Calculated properties

compound, case, functional, remark, result
Zn(C2H5)2* → Zn(C2H5)* + C2H5* on Rh(111) precovered with 6.0 Cl atoms/nm², in-plane cell area 1.01 nm², harmonic transition-state theory on r2SCAN+rVV10//rev-vdW-DF2, "the same calculation in rev-vdW-DF2 missed its lab check on clean surfaces' barriers; any barrier to entering the layer is left out; the slab's lower magnetic state isn't used; may be too fast, as any rise to the separated fragments isn't counted", "log10 γ (reaction probability per gas-phase collision with the surface, no blocking by the layer, 300 °C) 0.0"
reaction CoCp2* → Co(cyclo[CCHCHCHCH])(Cp)* + H* on Co/Si-terminated CoSi(100) precovered with 20.5 Co per nm², in-plane cell area 1.56 nm², harmonic transition-state theory on r2SCAN+rVV10//rev-vdW-DF2, "the same calculation in rev-vdW-DF2 missed its lab check on clean surfaces' barriers; the energy of spin polarization is rev-vdW-DF2's; the slab's lower magnetic state isn't used; may be too fast, as any rise to the separated fragments isn't counted", "log10 γ at 300 °C, γ = reaction probability per gas-surface collision 0.0"